Calculated properties

PdSrBN (P4/nmm) / r²SCAN / shear modulus of elasticity: 57.2 GPa / E-modulus: 146 GPa / lateral contraction ratio ν: 0.28 / D_calc: 6.13 g cm⁻³ / bulk modulus: 110 GPa / A_U: 0.34